| Formula | System | Functional | Remark | Result |
|---|---|---|---|---|
| NH adsorbed on the amorphous SiO$_{2}$ surface carrying 4.1 OH per square nanometre | molecular adsorption, coverage 0.69 nm⁻² | r2SCAN+rVV10 | one small patch, and a learned potential made the glass; the surface is metastable, as it has a lower form; at best metastable, as a reacted form is lower in r2SCAN+rVV10 | surface preparation energy (distortion to the adsorption geometry) 0.05 eV; molecular deformation energy on adsorption 0.00 eV; interaction energy of the deformed adsorbate and surface -0.43 eV; nonlocal vdW term of the adsorption energy -0.06 eV; adsorption-induced change in zero-point energy 0.06 eV; highest harmonic wavenumber of the adsorbate 3332 1/cm |
| amorphous InZnO_x (In/Zn = 1/5) | Zn atom (bonded to 4 O; 2.65 Å from the defect) at interstitial H (charge +1; as a hydroxyl; nearest metals Zn at 2.4 Å, Zn at 2.5 Å, Zn at 2.5 Å, Zn at 2.6 Å and Zn at 2.7 Å) | HSE06 on r2SCAN geometries | such values missed their lab check; a learned potential made the glass; includes a lasting rearrangement of the glass | ⁶⁷Zn quadrupole coupling constant (C_Q) 29.6 MHz |
| amorphous InGaZnO4 of low density (5.53 g/cm³) | Ga atom (bonded to 4 O at 1.80 to 1.95 Å), defect-free, quenched sample 1 | r2SCAN with semicore states | such values missed their lab check; a learned potential made the glass | C_Q(⁷¹Ga) 27.4 MHz |
| amorphous 1:3:2 indium-gallium-zinc oxide | Zn atom (bonded to 4 O; 3.38 Å from the defect) at interstitial H (charge -1; as H on metal; nearest metals Ga at 1.6 Å, Ga at 2.5 Å, Zn at 2.8 Å, Zn at 2.9 Å and Zn at 3.4 Å) | HSE06 on r2SCAN geometries | such values missed their lab check; a learned potential made the glass; usually not the lowest form at this charge; includes a lasting rearrangement of the glass | ⁶⁷Zn quadrupole coupling constant (C_Q) -19.0 MHz |
| homogeneous gas reaction SiF$_{4}$ + SiH$_{3}$ → SiF$_{3}$ + SiH$_{3}$F (abstraction route) | - | PBE0-D3(BJ)//ωB97X-D3(BJ) | - | ΔH$_{rxn}$ at 298 K 53.7 kJ mol⁻¹ |
| gas-phase dissociative electron attachment e⁻ + Mo(NCMe)2 → Mo(NCMe)⁻ + MeCN | NCMe: acetonitrile | CCSD(T)//ωB97X-D3(BJ) | not checked against measurements; a ground state's spin is unsure | thermodynamic threshold energy at 0 K -0.27 eV |
| clean W(110) surface | reaction HfCp(NMe2)3 → C11H22HfN3* + H* (by C-H scission; HfCp(NMe2)3 = (cyclopentadienyl)tris(dimethylamido)hafnium) at a full inhibitor layer of 1-hexyne (bound by BuCCH → C6H9* + ½ H2; 5.4 per nm²), less one molecule per cell,, 1.48 nm² periodic slab model | rev-vdW-DF2//r2SCAN+rVV10 | not checked against measurements; an unconfirmed saddle | apparent activation energy relative to the separated reactants 2.18 eV; activation energy from the adsorbed state 2.69 eV; shift of the transition-state energy by the inhibitor, inhibited less uninhibited surface, each at its best site 4.85 eV |
| surface reaction RhCl(PF3)2(ads) + BH2(ads) → Rh(PF3)2(ads) + BH2Cl(ads) on Rh(211) | - | rev-vdW-DF2 | this method missed its lab check; a bond is so stretched that an adsorbate may be little more than its pieces; the barrier may be far too high, as the path may not begin at the reactant's lowest pose; the path may not begin at the reactant's pose; only an estimate, as no saddle converged; further bonds break past the saddle | activation barrier from reactants adsorbed at infinite separation 0.74 eV |